| crystal | symmetry | case | theory | remark | quadrupole coupling eQVzz/h of ¹⁷O [MHz] | net spin on the atom (in its Voronoi cell) [electrons] |
|---|---|---|---|---|---|---|
| HfO2 | Pca21 | F on O's site next to Sc on Hf's site, charge +1, spin 1/2, on the O site with 3 Hf at a mean 2.10 Å, about C1 symmetry, nucleus: O with 2 Hf at 2.14 to 2.24 Å and 1 Sc at 2.27 Å, with the most spin | r²SCAN on HSE06 geometries | a lower, rearranged state exists; the electron may be partly the host's own | -11.5 | 0.695 |